Computed values

ordered TiTa0.5Nb0.5Ge2As2 in I4mm, #107 was studied in DFT (PBEsol), where its mean atomic volume equals 16.4 Å3/atom.
Within HSE06 hybrid DFT, ordered PbGe0.25Sn0.75 in Amm2, #38 (ε_biax = -1.6% in the (010) plane) is found to have a mean atomic volume of 36.0 Å3/atom.